DFT-HSE06 predicts that P on O's site in amorphous SnO2 (remark: this method missed its lab check; a learned potential made the glass; only 3 of 6 sites gave a value) has a standard deviation over sites of the vertical level above valence band (charge -1 to 0) of 0.42 eV.